formula & symmetry & system & theory & result \\
\hline
Ag$_{2}$S$_{4}$SiZn & Pc, #7 & external pressure of 3 GPa & PET-MAD-S 1.6 (machine-learned potential) & volume per atom 20.0 Å³/atom \\
Cd$_{2}$Hg$_{3}$S$_{2}$Te$_{3}$ & Cm, #8 & - & MACE-MPA-0 (machine-learned potential) & volume per atom 32.6 Å³/atom \\
CdGd3O & R-3m & - & SCAN+rVV10 & total magnetic moment per atom 0.00 μB per atom \\
Kr & Fm$\bar{3}$m, #225 & - & r2SCAN+D3(BJ) & volume per atom 44.7 Å³/atom \\